Simulation summary

GGA-PBEsol run on Zr4N3 (space group Cmmm, no. 65), (001)-plane biaxial strain: -2.4% finished: average volume per atom = 13.1 Å^3/atom